{"formula": "loss of one H atom from adsorbed N₂H₄ to the Mo(110) surface, leaving NH₂NH* and H*, at a bromine precoverage of 3.6 atoms per nm²", "case": "lateral cell area: 1.12 nm²", "xc": "rev-vdW-DF2", "remark": "this method missed its lab check on clean surfaces' barriers; any barrier to entering the layer is left out", "ETS relative to the gas-phase reactant [eV]": -1.12}